Calculations on interstitial O in a stack of monoclinic HfO2(010) between TiN(001) electrodes with 3.7 more O per nm² (2.0 Å from the electrode's outer plane at interface 2, 9.4×10¹³ per cm²) with HSE06 (remark: one site in one model) yield a Bader charge transfer from defect to electrode, in electrons gained by the electrode of -1.04 and a net Bader charge of the O atom of -1.34 e.
Calculations on chlorine on oxygen's site in a stack of monoclinic ZrO₂(010) sandwiched between TiN(001) electrodes (2.3 Å from the outermost electrode layer at interface 1, site with 1 Ti + 2 Zr nearest neighbours, areal density 9.2×10¹³ cm⁻²) with LAK (remark: one site in one model; includes another atom's leaving its site) yield a Bader charge transfer from defect to electrode, in electrons gained by the electrode of 0.39 and a net Bader charge of the Cl atom of -0.75 e.